triclinic Mg(OH)2·H2O (space group P1) / vdW-DF-cx / E_f -1.5 eV atom⁻¹